Calculated properties

Q: What does DFT-PBE give for a two-dimensional structure of HfVS₂Se₂?
A: The work function φ is 5.58 eV.

Task: estimate the HSE03 result for a two-dimensional structure of ZnSc₂S₄ (using the ZnIn₂S₄ cell parameters) (remark: doubtful).
Answer: work function φ 6.96 eV

Task: estimate the rev-vdW-DF2 result for a two-dimensional structure of WMo₃O₁₂ (uniaxial strain εyy = +2%, y in-plane and ⊥ shortest lattice vector) (remark: doubtful).
Answer: work function φ 8.20 eV

Task: estimate the DFT-PBE result for a sheet of C (+2.4% biaxial strain in its plane).
Answer: work function φ 4.45 eV

Q: What does rSCAN give for a two-dimensional structure of HfZrSn₂Te₈?
A: The work function φ is 5.28 eV.

Task: estimate the DFT-PBEsol result for a two-dimensional structure of TaS₂.
Answer: work function φ 5.97 eV

Task: estimate the DFT-PBE result for a sheet of ZrTe2 (+3% biaxial strain in its plane).
Answer: work function φ 4.87 eV

Q: What does PBEsol+SOC give for a two-dimensional structure of WReS₂Se₂ (remark: doubtful)?
A: The work function φ is 4.61 eV.

Q: What does r2SCAN+D3(BJ) give for a two-dimensional structure of CuZnAsBr (remark: doubtful)?
A: The work function φ is 5.19 eV.

Task: estimate the PBEsol+SOC result for a two-dimensional structure of TaMo₃Te₈.
Answer: work function φ 4.92 eV

Task: estimate the DFT-PBE result for a sheet of VZrSe4 (+2.4% biaxial strain in its plane).
Answer: work function φ 5.56 eV

Q: What does DFT-PBEsol give for a sheet of HfVSe4?
A: The work function φ is 5.35 eV.

Task: estimate the DFT-r2SCAN result for a two-dimensional structure of Nb₂Se₃S (ε_biax = +0.75% in plane).
Answer: work function φ 5.79 eV

Q: What does DFT-PBE give for a two-dimensional structure of HfPtSe₃Te (ε_biax = -0.8% in plane) (remark: doubtful)?
A: The work function φ is 4.43 eV.

Q: What does DFT-HSE06 give for a two-dimensional structure of VPBr (ε_biax = +2% in plane) (remark: doubtful: this k-mesh is coarse for a metal)?
A: The work function φ is 4.35 eV.

Task: estimate the vdW-DF-cx result for a sheet of Cu2Sb2Se5.
Answer: work function φ 5.02 eV

Task: estimate the DFT (LDA) result for a two-dimensional structure of NbSe₂ (ε_biax = -0.75% in plane).
Answer: work function φ 5.86 eV

Q: What does DFT-PBE give for a sheet of AgGaSeTe (remark: doubtful)?
A: The work function φ is 4.80 eV.

Q: What does DFT-PBEsol give for a two-dimensional structure of HfZrVSe₆ (ε_biax = +2% in plane)?
A: The work function φ is 5.47 eV.

Task: estimate the DFT-PBEsol result for a two-dimensional structure of NbWS₄.
Answer: work function φ 5.96 eV

Task: estimate the DFT-HSE06 result for a two-dimensional structure of TiSnS₂Se₂ (remark: doubtful: this k-mesh is coarse for a metal).
Answer: work function φ 5.80 eV

Task: estimate the DFT-PBEsol result for a sheet of CdNiTiTe4 (remark: doubtful).
Answer: work function φ 4.66 eV

Q: What does DFT-PBE give for a two-dimensional structure of NbSnS₄?
A: The work function φ is 5.67 eV.

Q: What does MS2 give for a two-dimensional structure of NbSSe (remark: doubtful)?
A: The work function φ is 5.02 eV.